With r2SCAN with HSE06's shift, we obtain for amorphous Ge15As9Se50Te26 (remark: a learned potential made the glass) a real part of the refractive index at 1550 nm of 3.015. With r2SCAN+rVV10, we obtain for glassy hafnium aluminum silicon oxide (Hf₀.₄₇Al₀.₃₁Si₀.₂₂O₁.₈₄₅) (remark: a learned potential made the glass) a density of 6.223 g/cm³, a modulus of elasticity of 122 GPa, an average cation coordination of 5.25, an average nearest-neighbor bond length of 1.947 Å and a per-atom formation energy of -3.39 eV per atom. Calculations on glassy Ge-Pb-O (cation ratio Ge:Pb = 80:20) with r²SCAN (remark: a learned potential made the glass) yield a DC dielectric constant of 9.12. With r²SCAN, we obtain for glassy hafnium zirconium yttrium oxide (Hf₀.₅₂Zr₀.₃₃Y₀.₁₅O₁.₉₂₅) (remark: a learned potential made the glass) a DC dielectric constant of 19.6.